SnS<sub>2</sub>, neutral S-site vacancy (V<sub>S</sub>) in a sheet, supercell of 36 atoms | r2SCAN meta-GGA (remark: doubtful) | ionization potential: 6.06 eV
rhombohedral BiSbI<sub>6</sub> (#146), 2D sheet, 1L | PBE+D3(BJ) | ionization potential: 6.20 eV
hexagonal ordered Sn<sub>0.5</sub>Ge<sub>0.5</sub>(10-10) surface (#186), 7.5 Å film with H-terminated surfaces | DFT-LDA | ionization potential: 4.65 eV
monoclinic CaV<sub>2</sub>O<sub>6</sub>(110) surface (#12), 10.4 Å thick | r2SCAN meta-GGA | ionization potential: 7.64 eV
rhombohedral ordered ZnS<sub>0.6</sub>Se<sub>0.4</sub>(11-20) surface (#160), 7.7 Å thick | PBE+D3 | ionization potential: 6.07 eV
rhombohedral InAlO<sub>3</sub>(11-20) surface (#161), 10.4 Å thick | PBE+D3 | ionization potential: 6.75 eV
rhombohedral Cu<sub>2</sub>InAlO<sub>4</sub>(11-20) surface (#166), 4.6 Å thick | RPBE+D3 | ionization potential: 4.32 eV
MgCaO2 (R-3m), (10-10) surface, 3.7 Å film | DFT (PBEsol) | ionization potential: 4.38 eV